We ran r²SCAN on P substituting for As in a sheet of InAsS3 (1 in 4) and found that its ionisation energy is 5.96 eV.

When the (010) surface of Ga2AlP3 (space group Cc) (11.6 Å film) is calculated with DFT-LDA, the ionisation energy is 5.54 eV.

When a (010) slab of GaAl4PAs4 (space group Cm, monoclinic) (8.0 Å thick layer) is calculated with GGA-PBEsol, the ionisation energy is 5.39 eV.

When a sheet of TiS2 (space group P63mc) (2 layers) is calculated with optPBE-vdW, the ionisation energy is 6.02 eV.

We ran r2SCAN+D3(BJ) on a (100) slab of Ca2AsH (space group P4/nmm, tetragonal) (6.5 Å thick layer) and found that its ionisation energy is 3.30 eV.

We ran HSE on a (010) slab of Ba2PdPH (space group P21/m, monoclinic) (8.8 Å thick layer) and found that its ionisation energy is 2.85 eV.

When a two-dimensional structure of TaMoSe4 (space group Cm, monoclinic) (N = 2 layers) is calculated with HSE06+D3(BJ) (remark: doubtful: this k-mesh is coarse for a metal), the ionisation energy is 5.58 eV.

When a neutral Se vacancy (next to 2 Pt and 1 Te) in a sheet of PtTeSe4 (36-atom cell) is calculated with r²SCAN, the ionisation energy is 5.23 eV.

When a two-dimensional structure of MgI2 (space group R-3m, rhombohedral) (N = 2 layers) is calculated with rVV10, the ionisation energy is 6.47 eV.

We ran DFT-LDA on the (010) surface of Cd2HgO3 (space group Imm2) (21.7 Å film) and found that its ionisation energy is 5.96 eV.

We ran r2SCAN+D3(BJ)-ATM on a two-dimensional structure of HfZrS2Se2 (space group P21/m, monoclinic) (N = 4 layers) and found that its ionisation energy is 6.20 eV.

When a two-dimensional structure of TlNbOBr4 (space group C2, monoclinic) (1L nanosheet) is calculated with SCAN+rVV10, the ionisation energy is 7.00 eV.

We ran r2SCAN+SOC on the (010) surface of Sr2YSbO6 (space group P21/c) (5.9 Å film) and found that its ionisation energy is 5.10 eV.

We ran HSE on the (100) surface of TlInF3 (space group I4/mmm) (8.6 Å film) and found that its ionisation energy is 6.15 eV.

We ran HSE12s on a (010) slab of SrSiO3 (space group Pna21, orthorhombic) (5.6 Å thick layer) and found that its ionisation energy is 6.52 eV.

We ran HSEsol on a (11-20) slab of FrNbF6 (space group R-3, rhombohedral) (4.1 Å thick layer) and found that its ionisation energy is 10.92 eV.

When a (110) slab of YNbIr2Sb2 (space group Pmn21, orthorhombic) (8.0 Å thick layer) is calculated with r²SCAN, the ionisation energy is 3.83 eV.

We ran vdW-DF3-opt2 on a (010) slab of HgZn2Te3 (space group Imm2, orthorhombic) (6.6 Å thick layer) and found that its ionisation energy is 5.13 eV.

We ran r2SCAN+rVV10 on the (100) surface of YBiV2O8 (space group I-4m2) (10.8 Å film) and found that its ionisation energy is 7.45 eV.

When a (11-20) slab of Ga2Al3As2Sb3 (space group R3m, rhombohedral) (8.4 Å thick layer) is calculated with GGA-PBEsol, the ionisation energy is 4.91 eV.

We ran N12 on a (001) slab of LiBeN (space group P21/c, monoclinic) (4.7 Å thick layer) and found that its ionisation energy is 4.68 eV.

We ran GGA-PBEsol on the (010) surface of Cu2CdGeSeTe3 (space group Cm) (12.8 Å film) and found that its ionisation energy is 4.93 eV.

When a (010) slab of Pb3S2Se (space group C2/c, monoclinic) (12.7 Å thick layer) is calculated with r²SCAN, the ionisation energy is 4.76 eV.

When a (001) slab of V2TiO5 (space group Cmcm, orthorhombic) (9.7 Å thick layer) is calculated with HISS (remark: doubtful: this k-mesh is coarse for a metal), the ionisation energy is 5.70 eV.